Ag2AlSn [P4/mmm], 119Sn Mössbauer spectrum | r2SCAN | isomer shift (IS) at the Sn site relative to CaSnO3 or SnO2: 2.69 mm/s | Sn quadrupole splitting: -0.78 mm/s | Sn-site V_zz: 9.38 ×10²¹ V/m² | electric field gradient asymmetry η at the tin nucleus: 0.00
Y4SnSeS2 [P2/m, #10], 119Sn Mössbauer spectroscopy | r2SCAN | isomer shift (IS) at the Sn site relative to CaSnO3 or SnO2: 1.89 mm/s | Sn quadrupole splitting: -0.24 mm/s | Sn-site V_zz: 2.79 ×10²¹ V/m² | electric field gradient asymmetry η at the tin nucleus: 0.35
Ti3Sn [I4/mmm, #139], 119Sn Mössbauer spectroscopy | r2SCAN | isomer shift (IS) at the Sn site relative to CaSnO3 or SnO2: 1.51 mm/s | Sn quadrupole splitting: -0.18 mm/s | Sn-site V_zz: 2.13 ×10²¹ V/m² | electric field gradient asymmetry η at the tin nucleus: 0.20
Ba2AuSnSe5 [Cmc21, #36], 119Sn Mössbauer spectroscopy | r²SCAN+rVV10 | isomer shift (IS) at the Sn site relative to CaSnO3 or SnO2: 1.52 mm/s | Sn quadrupole splitting: 0.51 mm/s | Sn-site V_zz: -6.07 ×10²¹ V/m² | electric field gradient asymmetry η at the tin nucleus: 0.34